Simulation summary

wurtzite AlN with Lu on 16.7% of the cation sites, stress-free, one quasi-random Al40Lu8N48 cell, single domain / r2SCAN meta-GGA (remark: not checked against measurements) / piezoelectric constant e33: 1.79 C/m² / piezoelectric constant e31: -0.67 C/m² / piezoelectric constant e15: -0.30 C/m² / piezoelectric constant e31,f of a clamped film: -1.41 C/m²
Sn-doped polar orthorhombic HfO₂ (Pca2₁) with Sn on 18.8% of cation sites, stress-free, one Hf₂₆Sn₆O₆₄ SQS, monodomain, 1 = long axis, 3 = polarization direction with fluorite as the nonpolar reference / r2SCAN meta-GGA (remark: not checked against measurements) / piezoelectric constant e33: -2.53 C/m² / piezoelectric constant e31: -4.28 C/m² / piezoelectric constant e32: -2.18 C/m² / piezoelectric constant e15: -0.72 C/m² / piezoelectric constant e24: 0.28 C/m²
polar Pca2₁ HfO₂ containing Y on 12.5% of cation sites together with compensating O-site vacancies on 3.12% of O sites, film orientation (001), biaxial strain 0%, alloy model: one Hf₂₈Y₄O₆₂ SQS, domain state: single, tensor axes: 1 = long axis, 3 = P direction from the fluorite reference / DFT-LDA (remark: not checked against measurements) / piezoelectric constant e33: -0.83 C/m² / piezoelectric constant e31: 0.21 C/m² / piezoelectric constant e32: -0.96 C/m² / piezoelectric constant e15: 0.33 C/m² / piezoelectric constant e24: 0.75 C/m²
wurtzite-type Al₀.₇₅Sc₀.₂₅N with boron substituted on 8.33% of the cation sites, film orientation (0001), 0% biaxial strain, single quasi-random Al₃₂Sc₁₂B₄N₄₈ supercell, mono-domain / r2SCAN meta-GGA (remark: not checked against measurements) / piezoelectric constant e33: 2.15 C/m² / piezoelectric constant e31: -0.57 C/m² / piezoelectric constant e15: -0.25 C/m² / piezoelectric constant e31,f of a clamped film: -1.63 C/m²